DFT results

compound; case; theory; remark; interatomic distance between bonded C and H atoms [angstrom]; C-C bond distance [angstrom]; height above the topmost non-hydrogen atom of the adsorbate-free surface [angstrom]
α-cristobalite SiO2(101) with 4.9 Q³ silanols/nm²; "C atom (in C6H16HfN2; bonded to 3 H and C; one of 2 alike) of the adsorbed product of the step O-Hf(NEtMe)3* + H → O-Hf(NEtMe)2* + HNEtMe (earlier: Hf(NEtMe)4 binds at O-H and loses NEtMe as HNEtMe), coverage 0.61 per nm²"; r²SCAN+rVV10; the product may have lower forms; 1.09; 1.53; 3.3